Simulation summary

MACE-MPA-0 (machine-learned potential) gives N4 Nb3 Ta1 (P-6m2) a bulk modulus of 347 GPa.